Computed values

PBEsol on HSE06 geometries gives a pair made of Al-site Y and Al-site Y in wurtzite AlN (space group P6$_{3}$mc, no. 186) (charge -1, spin 1/2, about Cs symmetry, nucleus: Al with 4 N at 1.82 to 1.91 Å, 3.13 Å from the atom with the most spin, mean of 2 alike) a quadrupole coupling constant C$_{Q}$(²⁷Al) of 4.52 MHz and a local spin population from Voronoi analysis of 0.008 electrons.
HSE06 ΔSCF on r2SCAN+rVV10 geometries predicts that a C atom (bonded to 3 H and Si; C-Si 1.86 Å; one of 5 alike) of intact adsorbed SiMe3(NHSiMe3) on bare, unpassivated amorphous InGaZnO$_{4}$ (at a coverage of 0.86/nm²) (remark: not checked against measurements; one small patch, and a learned potential made the glass; a bond of the surface opens) has a core-level C 1s binding-energy shift (relative to C bonded to 3 H and Si in gaseous SiMe3(NHSiMe3)) of 0.41 eV.
rev-vdW-DF2 predicts that the surface step chd* → cyclo[CH$_{2}$CHCHCHCHCH]* + H* on the Ru(0001) surface carrying 5.9 preadsorbed Cl per nm² (1.02 nm² cell, chd: 1,3-cyclohexadiene) (remark: not checked against measurements) has a Δ$_{r}$E for separately adsorbed species of -0.37 eV.
PBEsol ΔSCF on r2SCAN+rVV10 geometries gives a surface F atom (bonded to Hf, and to Al of the adsorbate; 0.1 Å above the adsorbate-free surface's top heavy atom; one of 2 alike) beside reacted AlHMe2 (split into CH3Al (on F) and CH4 (with no bond to the surface)) on monoclinic HfO$_{2}$($\bar{1}$11) fluorinated to 18.3 F atoms/nm² (at a coverage of 0.76/nm²) (remark: its lab check passed, but had no case like this; the surface is metastable, as it has a lower form; other products may be lower) a BE(F 1s) relative to E$_{vac}$ of the surface prior to adsorption (single-line experimental calibration) of 693.67 eV.
RPBE on r2SCAN geometries gives Sb dissolved in RuSi (space group Pm$\bar{3}$m, no. 221) (rich limits from the elemental reference phases or the onset of spontaneous vacancy formation, neglecting secondary compound phases) (remark: the same calculation in r2SCAN missed its lab check; may not be converged with the cell's size; this route is in doubt) an equilibrium activation energy Q for diffusion via Ru vacancies in the Ru-rich limit, measured from its lowest-energy site of 6.71 eV and an equilibrium activation energy for diffusion by the Ru vacancy mechanism, relative to its most stable site (Si-rich limit) of 5.29 eV.
r2SCAN+rVV10 gives a shorted capacitor of tetragonal (P4mm) BaTiO3 (001) on SrO-ended SrRuO3(001) and under Ag(001) (17 cation planes thick, ending in TiO2, cubic perovskite SrRuO3 and fcc Ag strained to fit the film, abrupt single-domain model, polarized away from the top interface, reached by spontaneous reversal from the opposite polarity, at the interface that the polarization points away from) (remark: not checked against measurements) an out-of-plane separation Δz between the film's outermost cations and the electrode's terminating plane of 2.51 Å, a buckling of the interfacial electrode plane of 0.00 Å, an areal charge density σ of the nearer electrode half from Bader analysis of 1.29 e/nm², a mean Bader charge on the outermost oxygen atoms of the film of -1.23 e and a height of the film's outermost O atom relative to its last cation plane of 0.17 Å.
DD-PBE0 on HSE06 geometries gives Y-site Co in bixbyite Y$_{2}$O$_{3}$ (charge -2, spin 1, on the Y site with 6 O at a mean 2.28 Å, about C1 symmetry, nucleus: O with 1 Co at 2.01 Å and 3 Y at 2.23 to 2.30 Å, 2.01 Å from the atom with the most spin) an isotropic part of the ¹⁷O hyperfine tensor of -3.49 MHz, an axial component of the ¹⁷O hyperfine tensor, (A∥ − A$_{iso}$)/2 of 1.17 MHz, an eQV_zz/h at the ¹⁷O nucleus of -1.86 MHz and a local spin population from Voronoi analysis of 0.008 electrons.
r2SCAN + one-dimensional multiphonon theory with HSE06 coupling predicts that a pair made of an interstitial H atom and an interstitial H atom in beta-Si$_{3}$N$_{4}$ (total magnetic moment 1 μB for q = -1 and 0 μB for q = -2, metastable configuration at q = -1) (remark: one charge is never the lowest (negative U); the pair isn't bound at some charges; such values missed their lab check badly, and real capture can be far faster) has a σ$_{n}$ (direct multiphonon, 300 K, q = -1) of 1e-20 cm².
PBEsol on HSE06 geometries gives Be on Ga's site in β-Ga2O3 (space group C2/m) (charge 0, spin 1/2, on the Ga site with 4 O at a mean 1.84 Å, about Cs symmetry, nucleus: O with 1 Be at 1.98 Å and 2 Ga at 2.09 Å, with the most spin) an isotropic part of the ¹⁷O hyperfine tensor of -26.7 MHz, an axial component of the ¹⁷O hyperfine tensor, (A∥ − A$_{iso}$)/2 of -96.7 MHz, an eQV_zz/h at the ¹⁷O nucleus of -8.70 MHz and a local spin population from Voronoi analysis of 0.669 electrons.
HSE06 (partly with r2SCAN force constants) + T-matrix and Boltzmann transport gives O-site N in bixbyite In$_{2}$O$_{3}$ (1E20 defects/cc, defect charge -1, free-carrier scattering off) (remark: the same calculation in r2SCAN missed its lab check on dopants that give free carriers; the defect's scattering is probably a little low) a κ$_{L}$ (300 K, boundary MFP 20 nm) of 3.74 W m-1 K-1, a κ$_{L}$ (300 K, boundary MFP 100 nm) of 6.16 W m-1 K-1 and a κ$_{L}$ (300 K, boundary MFP 1000 nm) of 10.2 W m-1 K-1.
r²SCAN predicts that a pair made of Ge on a lattice site and Mg on a lattice site in diamond (C) (spin magnetic moments of 0 and 1 μB in charge states 0 and -1, respectively) (remark: it has rearranged away from the named sites; the carrier changes its orbital on the way; from an extrapolated curve; such barriers missed their lab check, and real ones can be far lower) has an E$_{b}$,n (classical, CC diagram, q = 0 before capture) of 0.24 eV.
DD-PBE0 on r2SCAN geometries predicts that molybdenum interstitial in amorphous ZrO$_{2}$ (q = +3, midgap Fermi level, mean over the most stable site in each supercell) (remark: not checked against measurements; a learned potential made the glass) has a solution energy relative to a free molybdenum atom of -6.29 eV.
HSE gives the F-decorated V_O near the interface of HfO$_{2}$/SiO$_{2}$/Si(001) (located 0.1 Å into the amorphous SiO$_{2}$ film from interface 1, the upper (001) silicon surface) (remark: one site in one model) a total spin magnetisation in charge state +1 of 0.00 Bohr magnetons, a minimum bond length at the F atom (F–Si bond), charge state +1 of 1.778 Å and an IAO charge of the F atom, charge state +1 of -0.46 e.
r2SCAN+rVV10 gives a C atom (in C3H9Si; bonded to 3 H and Si; one of 3 alike) of reacted SiMe3(NMe2) (split into C3H9Si (on O) and C3H9N (with CH3 from the slab, with no bond to the surface)) on low-cristobalite SiO$_{2}$(101) covered with OCH$_{3}$ at an areal density of 4.9 nm⁻² (at a coverage of 0.61/nm²) (remark: other products may be lower) a bond length d(C-H) of 1.09 Å, a bond length d(C-Si) of 1.86 Å and a Δz above the uppermost heavy atom of the adsorbate-free surface of 0.5 Å.
PBEsol on rescaled r2SCAN geometries gives PdSi (space group Pnma, no. 62) a bulk DOS at the Fermi level of 0.260 states/(eV atom).
r²SCAN gives Ru segregated at the Σ7 (321)[$\bar{1}$11] symmetric tilt grain boundary in fcc Cu (on the Cu site under the strongest compression, 1 solute/0.96 nm²) (remark: this method missed its lab check) a dopant or impurity segregation energy, bulk Cu substitutional site as zero (negative if trapped) of 0.43 eV.
r2SCAN+rVV10 predicts that the reaction Ge-Se + H2 → Ge-H + H-Se of one molecule with one Ge-Se bond in a-GeSe (single site selected for low E$_{TS}$, d(Ge–Se) = 2.53 Å, θ(Ge–Se–Ge) = 99°, attacked Ge bonded to 2 Se + 1 Ge, leaving Se to 2 Ge) (remark: a learned potential made the glass; the highest of 2 saddles; a higher saddle may lie on the way) has a transition-state ΔZPE with respect to the free molecule and the bare glass of 0.06 eV.
ωB97X-D3(BJ) predicts that the encounter complex for gas-phase conversion of TiHF$_{3}$ and AlH$_{3}$ into TiH$_{2}$F$_{2}$ and AlH$_{2}$F by ligand exchange (singlet spin state) has a separation of the aluminum and fluorine atoms between which the reaction forms a bond of 3.68 Å and a Mayer bond index of the Al-F bond that the reaction creates of 0.00.
ωB97M-V/C-PCM//B3LYP-D4 gives the breaking of the silicon-silicon bond in Si(OH)$_{3}$-SiF$_{3}$ (a molecular model of silicon) by HF under aqueous conditions (3 additional explicit water molecules, 1 M etchant, associative mechanism) (remark: this method missed its lab check; the change with temperature is unreliable) a log₁₀(k$_{TST}$/s⁻¹) per bond (80 °C, [etchant] = 1 M) of 4.3.
r²SCAN predicts that an O atom (bonded to 1 In, 1 Ga and 1 Zn; 3.12 Å from the defect) at an O vacancy (charge 0; the missing O was bonded to 1 In and 2 Ga; nearest metals Ga at 1.6 Å, In at 1.7 Å, Ga at 2.8 Å, Ga at 3.2 Å and Ga at 3.6 Å) in amorphous In-Ga-Zn-O (In:Ga:Zn = 2:3:1) (remark: not checked against measurements; a learned potential made the glass; includes a lasting rearrangement of the glass; with the core hole its sign may differ) has an initial-state oxygen 1s core-electron binding energy minus its mean value in the film without defects of -0.38 eV and a defect-induced initial-state shift in the O 1s binding energy of the same atom of -0.20 eV.
HISS + transition-state theory with r2SCAN prefactors gives interstitial H in amorphous In-Ga-Zn oxide (In:Ga:Zn = 10:1:1) (177-atom sample no. 1) (remark: a learned potential made the glass; the activation energy is too high, to judge by measurements) a common logarithm of the pre-exponential diffusion constant D₀ in cm² s⁻¹, charge state +1, 100 to 400 °C of -1.1.
r²SCAN gives oxygen vacancy near the Al$_{2}$SiO$_{5}$/GaN(0001) interface (GaN(0001) Ga-face/amorphous Al$_{2}$SiO$_{5}$, interface 1, 3.0 Å into the Al$_{2}$SiO$_{5}$, site with 1 Al + 1 Si nearest neighbours) (remark: one site in one model; shallow levels aren't counted; includes a wider rearrangement of the stack; a lower structure may be missing) a stable charge state at the VBM of GaN of 2 e and a q (E$_{F}$ at GaN CBM) of 0.00 e.
r2SCAN+rVV10 gives a cluster of 4 Co atoms on the bare IrO$_{2}$(110) surface (no reaction with the surface) (remark: this method missed its lab check; the thin slab distorts) a heaped or upright minus flat-lying energy difference of 1.16 eV.
r2SCAN on HSE06 geometries gives a pair made of an O vacancy defect and a Si vacancy defect in zircon-type ZrSiO$_{4}$ (charge -3, spin 1/2, about Cs symmetry, nucleus: O with 1 Si at 1.63 Å and 2 Zr at 2.16 to 2.23 Å, 2.23 Å from the atom with the most spin) (remark: in a test radical the isotropic part was over 25% off the all-electron value) an isotropic part of the ¹⁷O hyperfine tensor of -6.51 MHz and an axial component of the ¹⁷O hyperfine tensor, (A∥ − A$_{iso}$)/2 of -0.36 MHz.
PBE0-D3(BJ)//ωB97X-D3(BJ) predicts that the encounter complex in the gas-phase protolytic reaction of PtF$_{6}$ with HBr yielding PtBrF$_{5}$ and HF (triplet spin state) (remark: not checked against measurements; strong spin-orbit coupling is left out) has an enthalpy relative to the separated reactants at 298 K of -34.2 kJ/mol.
HSE06 on r2SCAN geometries gives an O atom (bonded to 1 Ga and 3 Zn; 3.00 Å from the defect) at interstitial H (charge +1; as a hydroxyl; nearest metals Ga at 2.4 Å, Zn at 2.4 Å, Ga at 2.7 Å, Ga at 2.7 Å and Zn at 2.9 Å) in amorphous oxide of Ga and Zn in the atomic ratio 1:1 (remark: such values missed their lab check; a learned potential made the glass; includes a lasting rearrangement of the glass) a ¹⁷O QCC (C_Q) of 1.65 MHz.
r²SCAN gives H_i in a-In-Sn-O (In:Sn = 9:1) (q = +1, hydroxyl site: O coordinated by In (2.17 Å), In (2.31 Å), In (2.43 Å), next O 2.25 Å away from H) (remark: a learned potential made the glass; this method's wavenumbers just missed their lab check) a harmonic vibrational frequency of the O-H stretch of 3657 cm-1, an O–H bond distance of 0.971 Å and a Bader atomic charge of H of 0.57 e.
r²SCAN gives a free-standing 1.71 nm diameter [100] nanowire of NbP (space group I41md) (48 atoms per repeat, as Nb24P24) (remark: not checked against measurements; magnetic here, unlike the bulk, perhaps spuriously) an energy per atom relative to the bulk crystal at 0 K of 0.529 eV atom⁻¹ and an energy relative to bulk, normalised to the nominal surface area (T = 0 K) of 2.26 J/m2.
LAK on r2SCAN geometries predicts that an O atom (bonded to 2 Ga and 1 Zn; 3.97 Å from the defect) at interstitial H (charge -1; as a hydroxyl; nearest metals Zn at 2.7 Å, In at 2.7 Å, In at 3.1 Å, Zn at 3.2 Å and Ga at 3.3 Å) in amorphous In-Ga-Zn-O (In:Ga:Zn = 1:4:1) (remark: such values missed their lab check; a learned potential made the glass; metals trap two of the electrons, and in HSE06 such forms are almost never as stable as charge +1) has a ¹⁷O QCC (C_Q) of 4.95 MHz.
r2SCAN with a full core hole predicts that an O atom (neighbours Zn at 1.91 Å (which has 4 O), In at 2.08 Å (6 O), In at 2.13 Å (6 O)) in amorphous In-Zn oxide (In:Zn = 1:5) (defect-free, quenched sample 5, 1 eV broadening, energy scale calibrated to ZnO's measured peak) (remark: not checked against measurements; a learned potential made the glass) has an O K-edge absorption cross section at the 1st of 3 peaks of 0.89 Mb, a σ$_{peak}$ (O K-edge, 2nd of 3 peaks) of 0.92 Mb and an O K-edge XAS peak height (absolute cross section, 3rd of 3 peaks) of 0.36 Mb.
LAK on r2SCAN geometries predicts that Mn-doped Ge (Fd-3m, 6.8×10²⁰ cm⁻³, 1.56 at.% substitutional Mn) (periodically repeated neutral dopants, lattice constants fixed at the undoped r2SCAN values, no SOC, L-point conduction band edge) (remark: not checked against measurements; its carriers are neither clearly free nor bound) has a CBM-referenced Gamma-valley energy of the dopant-free host of 0.032 eV, a conduction valley shift (E$_{Γ}$ − E$_{c}$)_doped − (E$_{Γ}$ − E$_{c}$)_undoped of 0.008 eV, a position of the conduction band's Δ minimum (k = 0.81 ΓX) with respect to E$_{c}$ before doping of 0.301 eV and an energy shift upon doping of the conduction valley at 0.81 of the Γ–X distance, measured from the band edge of -0.060 eV.
ωB97X-D3(BJ) predicts that an intermediate of the gas-phase ligand exchange Hf(N(CH3)2)3Cp + AlH3 → HfH(N(CH3)2)3 + AlH2Cp (singlet, with both the reactant and the product bonds) has a scissile Hf–C bond distance of 2.56 Å, a Mayer bond order of the Hf–C bond broken in the reaction of 0.79, a scissile Al–H bond distance of 1.62 Å, a Mayer bond order of the Al–H bond broken in the reaction of 0.58, a separation of the hafnium and hydrogen atoms between which the reaction forms a bond of 2.08 Å and a Mayer bond index of the Hf-H bond that the reaction creates of 0.35.